Simulation summary

MACE-MPA-0+D3(BJ) (machine-learned potential) predicts that YErV2O8 (No. 82) (remark: without LO-TO splitting) has a maximum zone-center phonon frequency (no LO-TO splitting) of 809 cm^-1.
GFN1-xTB (tight binding) predicts that SiGe (No. 44) (uniaxial strain ε = +0.8% along [100]) has an atomic volume of 23.2 Å^3/atom.